Computed values

RPBE on rescaled r²SCAN geometries predicts that H migration by the interstitial mechanism in NbB2 (P6/mmm) (remark: not checked against measurements; the real crystal is probably full of vacancies, unlike this ideal one) has an activation barrier for 3D migration neglecting zero-point vibrational energy of 1.13 eV and an activation energy for three-dimensional migration including r2SCAN zero-point energy of 1.12 eV.

r²SCAN on r²SCAN+rVV10 geometries gives a Bi atom (bonded to 3 Cu of the surface) of reacted BiCl3 (split into Bi (on Cu) and 3 × Cl (on Cu)) on bare (111)-oriented copper surface (coverage 1.14 per nm²) (remark: other products may be lower) a Q_Bader of Bi (ground state) of 0.19 e, a Bader charge on Bi in the core-hole state, including the charge of the hole of -0.06 e and a core-hole-induced increase in the adsorbate's Bader electron count (overestimates CT) of 1.24.

r²SCAN ΔSCF predicts that an O atom (neighbours Ga at 1.80 Å (which has 4 O), Ga at 1.89 Å (5 O), Zn at 1.99 Å (5 O); 2.7 Å from the defect) at interstitial H (charge -1; as H on metal; nearest metals Ga at 1.6 Å, Ga at 2.5 Å, Zn at 2.7 Å, Ga at 2.8 Å and Zn at 3.0 Å) in amorphous Ga-Zn-O with Ga:Zn = 1:1 (remark: not checked against measurements; a learned potential made the glass; usually not the lowest form at this charge; includes a lasting rearrangement of the glass; without the cell's charged background, about 0.2 eV higher per unit of positive charge) has a ΔBE(O 1s) relative to the O mean in the defect-free film of -0.71 eV.

DD-PBE0 on HSE06 geometries gives the complex formed by boron replacing silicon and a nitrogen-on-oxygen antisite in disilicon dinitride oxide (Cmc2_1) (charge +1, spin 1/2, about C1 symmetry, nucleus: B with 3 N at 1.47 to 1.48 Å, part of the defect, 3.42 Å from the atom with the most spin) an isotropic ¹¹B hyperfine coupling constant of -0.02 MHz, a b(¹¹B) (A∥ = a + 2b) of 0.54 MHz, a ¹¹B nuclear quadrupole coupling eQV_zz/h of 3.39 MHz and a Voronoi spin population of the atom of 0.000 electrons.

HSE06 on r²SCAN geometries gives a Zn atom (bonded to 4 O; 3.44 Å from the defect) at an O vacancy (charge 0; the missing O was bonded to 3 In; nearest metals In at 1.7 Å, In at 2.1 Å, In at 2.5 Å, In at 3.1 Å and In at 3.1 Å) in a-InGaZnO (In:Ga:Zn = 4:1:1) (remark: such values missed their lab check; a learned potential made the glass; it may ionize in a larger cell) a ⁶⁷Zn quadrupolar coupling constant C_Q of -24.5 MHz.

PBEsol on HSE06 geometries gives In on Ga's site next to Mg on Ga's site in beta-Ga2O3 (C2/m) (charge +1, spin 1, on the Ga site with 6 O at a mean 2.00 Å and the Ga site with 6 O at a mean 2.00 Å, about C1 symmetry, nucleus: In with 6 O at 2.07 to 2.20 Å, part of the defect, 3.66 Å from the atom with the most spin) a NQCC of ¹¹⁵In of 113 MHz and a Voronoi spin population of the atom of 0.001 electrons.

r2SCAN meta-GGA gives a Zn atom (bonded to 4 O; 2.56 Å from the defect) at interstitial H (charge +1; as a hydroxyl; nearest metals Zn at 2.5 Å, Zn at 2.6 Å, In at 2.8 Å, In at 2.8 Å and In at 3.2 Å) in a-InGaZnO (In:Ga:Zn = 2:1:2) (remark: such values missed their lab check; a learned potential made the glass; includes a lasting rearrangement of the glass) a ⁶⁷Zn quadrupolar coupling constant C_Q of 27.2 MHz and a quadrupolar asymmetry of 0.21.

r2SCAN meta-GGA gives one impact of a neutral 25 eV Ar atom on bare non-crystalline InGaZnO4 (incident along the normal, aimed at a point 0.1 Å from the middle of the widest gap between the top atoms, on a line that passes 1.13 Å from O 1.8 Å below the top and 1.83 Å from Zn 2.4 Å below the top, slab at 0 K) (remark: not checked against measurements; one trajectory, not a mean; a learned potential made the glass) a ΔE from the pre-impact slab and free projectile to the relaxed slab and everything that left it, at rest of 2.18 eV.